DFT results

* W2S3Se (Cm), sheet, 2 layers: PBE+D3(BJ) hole mass (harmonic mean over directions) 0.949 m_e
* ordered Mg0.25Cd0.25Zn0.5Se0.5S0.5 (Cm, #8): DFT-PBEsol hole mass (harmonic mean over directions) 0.353 m_e, energy of mixing from MgCdZn2Se4 and MgCdZn2S4 in the Cm structure -0.011 meV/atom
* PbCd5SeS4Te (Cm): DFT-PBEsol (remark: doubtful) hole mass (harmonic mean over directions) 0.848 m_e
* ordered InAl0.5Ga0.5O3 (R3, #146): DFT (LDA) hole mass (harmonic mean over directions) 1.661 m_e
* In3Ga3S2Se4 (Cm, #8): PBE+D3(BJ) hole mass (harmonic mean over directions) 0.196 m_e
* sulvanite Cu3NbSe4 (P-43m): r²SCAN+D3(BJ)-ATM hole mass (harmonic mean over directions) 0.623 m_e, highest zone-centre vibration of the computed cell 317.3 cm⁻¹
* Ag2AlGaTe4 (I-4): DFT (LDA) hole mass (harmonic mean over directions) 0.113 m_e
* Al7InGa2P10 (Pm): DFT-PBE hole mass (harmonic mean over directions) 0.366 m_e, energy of mixing from In4GaP5 and Al4GaP5 in the R3m structure 5.429 meV/atom
* MgGeN2 (P3m1, #156): DFT-PBE (remark: doubtful: the gap is so narrow that the bands may be inverted) hole mass (harmonic mean over directions) 0.391 m_e
* ordered Ge0.5Sn1.5SiN4 (Pm, #6): GLLB-SC (remark: doubtful) hole mass (harmonic mean over directions) 3.192 m_e
* SnSi9Ge2 (Fmm2, #42): DFT (r2SCAN) hole mass (harmonic mean over directions) 0.241 m_e, shear modulus (Hill average) 46.21 GPa, Young's modulus (Hill average) 115.9 GPa, highest zone-centre vibration of the computed cell 499.7 cm⁻¹, energy of mixing from SnSi3 and Si3Ge in the Fmm2 structure 3.578 meV/atom, Poisson's ratio (Hill average) 0.254
* 2H-WS2, nanosheet, 2 layers: vdW-DF2 hole mass (harmonic mean over directions) 0.905 m_e
* ordered W0.25Mo0.75S2 (Cm, #8), nanosheet, 1 layer: r²SCAN+D3(BJ) (remark: doubtful) hole mass (harmonic mean over directions) 2.797 m_e
* beta-GaS (P63/mmc): PBE+D3(BJ) hole mass (harmonic mean over directions) 0.408 m_e
* Mg4Zn3O7 (C2/m, #12): revPBE hole mass (harmonic mean over directions) 1.429 m_e
* KNa2Au3Sb2 (R3m, #160): DFT-PBE hole mass (harmonic mean over directions) 0.283 m_e, highest zone-centre vibration of the computed cell 198.7 cm⁻¹